crystal & symmetry & theory & result \\
\hline
ordered SnTe$_{0.25}$Se$_{0.75}$ & Pm, #6 & r2SCAN+rVV10 & modulus of elasticity in shear 21.1 GPa; elastic modulus 53.7 GPa; Poisson's ratio 0.27; ρ 6.15 g/cc; B 37.6 GPa; universal elastic anisotropy index 3.3 \\
HfPtCuZn & F$\bar{4}$3m, #216 & r²SCAN & calculated E$_g$ 0.00 eV \\
La10In3Sb3 & P-62m & r²SCAN & formation energy -0.84 eV/atom \\
Sr$_2$PtAu$_3$Sn$_4$ & P$\bar{4}$m2, #115 & r²SCAN & maximum ρλ over the transport axes 29.6 ×10⁻¹⁶ Ω m² \\